{"compound": "Mg4VO5", "space_group": "I4/m", "method": "r²SCAN+U", "vib. free energy (50 K) [meV per atom]": 72, "vib. free energy (100 K) [meV per atom]": 72, "vib. free energy (200 K) [meV per atom]": 67, "vib. free energy (298 K) [meV per atom]": 56, "vib. free energy (600 K) [meV per atom]": -13, "vib. free energy (1000 K) [meV per atom]": -161}
{"compound": "Cr(SeO₃)F", "space_group": "P1̄, No. 2", "system": "at T = 600 K", "method": "r²SCAN+U", "phonon thermal conductivity along the a axis [W/mK]": 4.1, "lattice thermal conductivity along the b axis [W/mK]": 4.4, "c-axis lattice thermal conductivity [W/mK]": 4.5}
{"compound": "CuAl2-type Cr₂B", "system": "inner-shell 2p electrons of Cr atoms, reference: chromium, in space group 229", "method": "r²SCAN", "BE relative to EF [eV]": 574.11, "core-electron binding energy shift (ΔCEBE) [eV]": -0.15, "initial-state contribution to the core-level shift [eV]": -0.11, "relaxation contribution to the binding energy shift [eV]": -0.04}
{"compound": "Ag₃Sn₂Si₃P₆", "space_group": "I4̄3m, No. 217", "method": "r²SCAN", "Ag RMS displacement per axis at 298 K [Å]": 0.117, "Sn RMS displacement per axis at 298 K [Å]": 0.091, "Si RMS displacement per axis at 298 K [Å]": 0.081, "P RMS displacement per axis at 298 K [Å]": 0.083}
{"compound": "Cu₂CdGeTe₂S₂", "space_group": "C2, No. 5", "system": "holes in the valence band", "method": "HSE06+SOC", "peak relaxation-time-normalized power factor at 300 K [×10¹⁰ W/(m K² s)]": 11, "peak relaxation-time-normalized power factor at 600 K [×10¹⁰ W/(m K² s)]": 34, "peak relaxation-time-normalized power factor at 900 K [×10¹⁰ W/(m K² s)]": 57}
{"compound": "C₇H₃N₂NaO₆", "space_group": "P3₁21, No. 152", "method": "r²SCAN", "Kurtz–Perry effective second-harmonic generation coefficient dKP [pm/V]": 1.46, "maximum SHG coefficient d for parallel pump and harmonic polarizations [pm/V]": 2.12, "Miller's rule coefficient Δ [pm/V]": 0.251}
{"compound": "Zn(AsF₆)F", "space_group": "Imma, No. 74", "system": "electron carriers", "method": "r²SCAN+SOC", "peak relaxation-time-normalized power factor at 300 K [×10¹⁰ W/(m K² s)]": 3.5, "peak relaxation-time-normalized power factor at 600 K [×10¹⁰ W/(m K² s)]": 9.6, "peak relaxation-time-normalized power factor at 900 K [×10¹⁰ W/(m K² s)]": 17}
{"compound": "LiYSiO₄", "space_group": "P2₁/c, No. 14", "method": "r²SCAN", "upper limit of the phonon spectrum [cm⁻¹]": 1036, "highest LO phonon frequency at Γ [cm⁻¹]": 1036, "phonon band center [cm⁻¹]": 444, "ΘD from the first moment of the phonon DOS [K]": 852, "largest frequency gap in the phonon band structure [cm⁻¹]": 197, "vibrational energy at 0 K [meV per atom]": 82.6}